Computed values

r2SCAN+U with independent particles and r2SCAN+U's gap, where absorption reaches 1 per μm predicts that Ti2VO4 (space group Fdd2, orthorhombic) (remark: by direct transitions alone, 0.16 eV above the indirect gap) has a photon energy at which the absorption coefficient reaches 1 μm⁻¹ of 0.79 eV. r2SCAN+U+rVV10 with independent particles and r2SCAN+U+rVV10's gap, where absorption reaches 1 per μm predicts that Li2MoBr6 (space group R-3, rhombohedral) (remark: by direct transitions alone, 0.25 eV above the indirect gap) has a photon energy at which the absorption coefficient reaches 1 μm⁻¹ of 0.78 eV. r2SCAN with independent particles and HSE06's gap, where absorption reaches 1 per μm gives AsSe2 (space group C2, monoclinic) (remark: by direct transitions alone, 0.14 eV above the indirect gap) a photon energy at which the absorption coefficient reaches 1 μm⁻¹ of 1.89 eV. r2SCAN with independent particles and HSE06's gap, where absorption reaches 1 per μm gives InSiS3 (space group P-31m) (gap: HSE06, wavelength: 589, thickness: 500) (remark: by direct transitions alone, 0.44 eV above the indirect gap) a photon energy at which the absorption coefficient reaches 1 μm⁻¹ of 3.00 eV.